At the LAK on r2SCAN geometries level, an O atom (bonded to 1 In, 1 Ga and 2 Zn; 2.94 Å from the defect) at interstitial H (charge -1; as H on metal; nearest metals In at 2.1 Å, In at 2.1 Å, Zn at 2.7 Å, Ga at 2.7 Å and In at 2.7 Å) in amorphous InGaZnO4 (remark: such values missed their lab check; a learned potential made the glass; usually not the lowest form at this charge; the sign means little, as η is near 1) shows an oxygen-17 quadrupolar coupling C_Q of 1.38 MHz.